Au2SiSb (#166) / HSE / formation enthalpy 0.14 eV per atom